Simulation summary

According to RPBE on rescaled rev-vdW-DF2 geometries, outward diffusion of P at the Si-terminated tetragonal MoSi2(112) surface (1.2 P atoms/nm², from its most stable site 2.15 to 4.3 Å deep to that up to 2.15 Å deep) (remark: not checked against measurements; metastable, as a structure with a displaced host atom lies over 1 eV lower; the saddle leads to a state with a displaced host atom; not the effective barrier, as the route passes a lower minimum that would trap the atom) has a transition-state energy relative to the initial state, excluding zero-point energy of 0.13 eV.